First-principles data

Crystal  Symmetry  Theory  Reflectance (450 nm) [%]  Reflectance (550 nm) [%]  Reflectance (633 nm) [%]  Reflectance (650 nm) [%]
In8RhSc2  P4/mmm  r2SCAN  59  64  64  64
SrTa2Ir2  I4/mmm  r2SCAN  44  41  42  42
AlZn3Sc4  R-3m  r2SCAN  48  52  55  55
Zn2CoLa6  P-62m  r2SCAN  64  69  69  69
AgCuSr4N2  Amm2  r2SCAN  40  45  47  47
Al3Cu2Ca  P6/mmm  r2SCAN  61  64  65  64
Zn2Cu3Pd4  P-3m1  r2SCAN  55  61  67  68
Ta5Cu4Si4  I4/m  r2SCAN  46  50  53  53
La4FeBi2  I4/mmm  r²SCAN+rVV10  45  40  42  42
L12 Ni3Ge  -  r2SCAN  60  68  72  72
USbTe  P4/nmm  r²SCAN+rVV10  38  31  31  33
Nb2TaHf  P4/mmm  r2SCAN  44  46  66  68
InBaK2As2  Pmc21  r²SCAN+rVV10  29  30  30  29
Pu2HgO2  I4/mmm  r2SCAN  24  43  51  53
AlAgMg  Imma  r2SCAN  73  71  72  72
NaPd4P2  Cmmm  r2SCAN  53  55  58  59